formula & space group & system & functional & shortest S-Ru interatomic distance [angstrom] & off-center displacement of S [angstrom] \\
\hline
Ru & P6₃/mmc, hexagonal & Al-S complex formed by replacing two Ru atoms with one Al and one S, cell with 96 lattice sites, actual separation 3.08 Å, nominal site separation 2.65 Å, 2 mutual host neighbours & r²SCAN & 2.37 & 0.49 \\